Formula & Space group & Case & Theory & Remark & Result \\
\hline
AgCuHgSnTe4 & I-4 & -1.5% uniaxial strain along [100] & PBEsol0 & doubtful: the run may have ended in a false, metastable or unconverged electronic or spin state & calculated Eg^dir 0.192 eV \\
Cd3Se2Te & P31m & - & hybrid DFT (HSE06) & - & calculated band gap 1.3 eV \\